Calculated properties

cubic Co₄LaCa (space group #216), neutral calcium-on-cobalt antisite defect, 24-atom cell, from the pure elements | hybrid DFT (HSE06) (remark: doubtful: it includes the strain energy of another functional's geometry) | E_form 1.04 eV
trigonal ZrHfC₂ (space group #164), neutral carbon vacancy (next to 6 Zr), 36-atom cell, from the pure elements | r2SCAN-L (remark: doubtful: it includes the strain energy of another functional's geometry) | E_form 1.18 eV
monoclinic BiSn₂Sb₃Te₈ (space group #8), neutral tellurium self-interstitial, 42-atom cell, from the pure elements | r2SCAN+rVV10 | E_form 1.40 eV
Sc2CoNiGa10 (space group P4/mmm), neutral Ga vacancy (next to 8 Ga and 4 Sc), 28-atom cell, from the pure elements | DFT (r2SCAN) | E_form 1.03 eV
triclinic Al₄GaInSb₆ (space group #1), neutral aluminum vacancy (site 4 of 4), 24-atom cell, from the pure elements | PET-OMat-S (machine-learned potential) | E_form 2.24 eV
tetragonal AlGaBeSe₄ (space group #82), neutral aluminum vacancy, 56-atom cell, from the pure elements | MS0 (remark: doubtful: it includes the strain energy of another functional's geometry) | E_form 5.17 eV
perovskite ZrLaNO₂, neutral nitrogen self-interstitial, 40-atom cell, from the pure elements | hybrid DFT (HSE06) | E_form 1.53 eV
tetragonal Cu₂MoTi₅ (space group #139), neutral titanium vacancy (next to 4 Cu, 2 Mo and 8 Ti), 32-atom cell, from the pure elements | hybrid DFT (HSE06) (remark: doubtful: it includes the strain energy of another functional's geometry) | E_form 1.61 eV
monoclinic ZnCuF₅ (space group #15), neutral fluorine vacancy (site 3 of 3), 28-atom cell, from the pure elements | DFT (r2SCAN) (remark: not the ground state) | E_form 1.73 eV
monoclinic InZn₆Cu₆ (space group #12), neutral indium-on-copper antisite defect (site 2 of 2), 26-atom cell, from the pure elements | MACE-MPA-0 (machine-learned potential) | E_form 0.97 eV
cubic Cs₄Cl₃Br (space group #221), neutral chlorine vacancy, 32-atom cell, from the pure elements | DFT (PBEsol) | E_form 4.33 eV
monoclinic Pt₂Sn₂S₇Te (space group #8), neutral sulfur vacancy (site 3 of 5), 24-atom cell, from the pure elements | PET-OMat-S+D3(BJ) (machine-learned potential) | E_form 1.84 eV
orthorhombic Cu₂Pd₅Sb (space group #69), neutral antimony-on-palladium antisite defect (site 2 of 3), 32-atom cell, from the pure elements | hybrid DFT (HSE06) (remark: doubtful: it includes the strain energy of another functional's geometry) | E_form 0.31 eV
Mg5In4Ga (space group P4/mmm), neutral In vacancy (site 2 of 2), 40-atom cell, from the pure elements | PET-OMat-S (machine-learned potential) (remark: doubtful: it relaxed to a cell whose proportions differ from the given one's by over 8%) | E_form 0.73 eV
RhPtAl2 (space group Cmmm), neutral Rh vacancy, 32-atom cell, from the pure elements | PET-MAD-S 1.6 (machine-learned potential) | E_form 1.91 eV
tetragonal Mn₃NbTi₂ (space group #123), neutral manganese-on-titanium antisite defect, 24-atom cell, from the pure elements | DFT (r2SCAN) (remark: doubtful) | E_form 1.13 eV